First-principles data

iridium(III) bromide in C2/m, no. 12 by SOGGA11-X → calculated smallest valence-to-conduction band gap at the same k-point 4.950 eV
Mg2Al2S3Te2 in P-3m1, no. 164, -2.4% biaxial strain parallel to (0001), zero out-of-plane strain by MACE-MPA-0+D3(BJ) (machine-learned potential) → lowest ω_opt(Γ) (< 0 if imaginary) 30.96 cm⁻¹
TaPd3Si2 in P4/mmm, no. 123 by r²SCAN → atomic volume 15 Å³ per atom
B2 CoHf by HSE06 → density of states N(E) averaged over approximately EF ± 0.4 eV 0.282 states/eV per atom, spin polarization near EF 64.21 %, highest zone-center phonon frequency of the computed cell 193.8 cm⁻¹, largest atomic spin magnetic moment 1.698 Bohr magnetons